DFT results

Calculations on monoclinic HfZrS$_{4}$ (space group P2/m, #10) with optB88-vdW (remark: doubtful: it includes the strain energy of another functional's geometry) yield a heat of formation of -1.78 eV/atom. Calculations on 1T-SnSSe with PBE+D3(BJ) yield a heat of formation of -0.45 eV/atom. Calculations on an ultrathin sheet of β-tellurium dioxide (number of layers: 1) with revPBE+D3(BJ) (remark: doubtful: it includes the strain energy of another functional's geometry) yield a heat of formation of -0.80 eV/atom. With PBE+D3, we obtain for orthorhombic HgZn$_{3}$S$_{2}$Se$_{2}$ (space group Amm2, #38) (remark: doubtful: it includes the strain energy of another functional's geometry) a heat of formation of -0.60 eV/atom. Calculations on monoclinic In$_{9}$Al$_{2}$GaAs$_{12}$ (space group Cm, #8) with PBE yield a heat of formation of -0.27 eV/atom. With PBEsol, we obtain for cubic SnCa$_{3}$Hf$_{4}$O$_{12}$ (space group Im-3, #204) a heat of formation of -3.24 eV/atom. With PBE, we obtain for AlGaZnO4 (space group Imma) a heat of formation of -2.22 eV/atom. Calculations on an ultrathin sheet of orthorhombic FeAlO$_{2}$Cl$_{2}$ (space group Pmm2, #25) (number of layers: 1) with rev-vdW-DF2 (remark: not the ground state) yield a heat of formation of -1.78 eV/atom. With PET-OMAD-S (machine-learned potential), we obtain for cubic SiGeC$_{4}$N$_{8}$ (space group P-43m, #215) a heat of formation of -0.02 eV/atom. With PBEsol, we obtain for Sr2ZnTeO6 (space group Fm-3m) a heat of formation of -2.10 eV/atom. With RPBE, we obtain for hexagonal Mn$_{3}$Ir (space group P6$_{3}$/mmc, #194) a heat of formation of -0.12 eV/atom. Calculations on monoclinic GaInAlN$_{3}$ (space group C2/m, #12) with PET-OMAD-S (machine-learned potential) yield a heat of formation of -0.37 eV/atom. Calculations on fluorite-type PtSn2 (space group Fm-3m) with PET-OMAD-S (machine-learned potential) yield a heat of formation of -0.48 eV/atom. With SevenNet-l3i5 (machine-learned potential), we obtain for rhombohedral La$_{3}$Pt$_{2}$ (space group R-3, #148) a heat of formation of -1.00 eV/atom. Calculations on a sheet of In3GaSe4 (space group Cm) (1 layer) with PBE+D3(BJ) yield a heat of formation of -0.43 eV/atom. Calculations on rhombohedral Ga$_{2}$NAs (space group R3m, #160) with PBEsol yield a heat of formation of -0.09 eV/atom.